First-principles data

Formula & System & Theory & Result \\
\hline
monoclinic (P21/c) HfO2 with Si on 6.25% of the cation sites & clamped to the polar phase's (001) plane at +2% biaxial strain, in its own lowest orientation, one quasi-random Hf30Si2O64 cell & r2SCAN+rVV10 & effective coordination number (ECN) of Si 4.4; average bond length l$_{av}$ of Si 1.723 angstrom; effective coordination number (ECN) of Hf 6.5; average bond length l$_{av}$ of Hf 2.116 angstrom; effective coordination number (ECN) of O 3.1; average bond length l$_{av}$ of O 2.072 angstrom \\
polar orthorhombic (Pca21) ZrO2 with Si on 6.25% of the cation sites, with the dopants filling adjacent cation planes in turn, normal to the polar phase's b axis & stress-free, Zr30Si2O64 cell & r2SCAN+rVV10 & effective coordination number (ECN) of Si 4.7; average bond length l$_{av}$ of Si 1.743 angstrom; effective coordination number (ECN) of Zr 6.5; average bond length l$_{av}$ of Zr 2.134 angstrom; effective coordination number (ECN) of O 3.1; average bond length l$_{av}$ of O 2.085 angstrom \\